First-principles data

Calculations on La6PdI10 [P-1] (no spin) with r²SCAN+rVV10 yield a mean atomic volume of 41.6 A^3/atom.
With r²SCAN, we obtain for Li7Ir3Ga2 [P-3m1, trigonal] a crystal density of 8.04 g/cc, an energy of cohesion of 3.47 eV per atom and a DOS at the Fermi level of 0.22 per eV per atom.
With a fit to the RPA's screening (on r²SCAN's bands), we obtain for cubic Sr2Si [Fm-3m] a range-separation parameter μ of 1.10 Å⁻¹.
Calculations on Na2MnSiO4 [Pc] with r²SCAN+U yield an E_f of -2.48 eV per atom.
In the lab, As2O3 (cubic, Fd-3m) shows a density of 3.87 g/cm³. Calculations on As2O3 [R3m, rhombohedral] with rev-vdW-DF2 yield a crystal density of 3.62 g/cc.
With r²SCAN, we obtain for SrPd2Bi2 [I4/mmm, tetragonal] an E_f of -0.59 eV per atom.
With r²SCAN+rVV10, we obtain for Cs2AuSbCl6 [Fm-3m, cubic] a crystal density of 4.44 g/cc and an energy of cohesion of 3.05 eV per atom.
With r²SCAN+rVV10, we obtain for TaRhSn [P6_3/mmc, hexagonal] a magnetic moment of 0.00 μB per atom.
With r²SCAN+rVV10, we obtain for YOI [P4/nmm, tetragonal] a crystal density of 5.44 g/cc and an energy of cohesion of 5.93 eV per atom.
Calculations on rutile-type OsO2 with PBEsol yield a computed band gap Eg of 0.00 eV.
Calculations on Tl5ScO4 [P2/c, monoclinic] with r²SCAN+rVV10 yield a G of 10 GPa and a modulus of elasticity of 25 GPa.
Calculations on PrHg4Cd2 [I4/mmm, tetragonal] with r²SCAN (remark: 4f moments left out) yield a magnetic moment of 0.00 μB per atom.